{"formula": "TiNbCoNiSi2", "sg": "Pmn21", "xc": "r2SCAN meta-GGA", "theoretical density [g/cm³]": 6.66, "formation energy with respect to competing phases [meV per atom]": 6, "energy of cohesion [eV/atom]": 5.74, "electronic DOS g(E_F) [per eV per atom]": 0.19}